Simulation summary

Compound	Space group	Case	Method	Result
BSe	-	nanosheet, 2L, parallel orientation, Se eclipsing Se	HSE06+D3	unit-cell parameter a 3.218 Å; average nearest-neighbour interatomic distance 1.894 Å; out-of-plane distance between the outermost atoms 11.29 Å; center-to-center interlayer distance 7.721 Å
ZrNiAuSi2	I-4m2	-	r2SCAN	formation energy per atom -0.55 eV/atom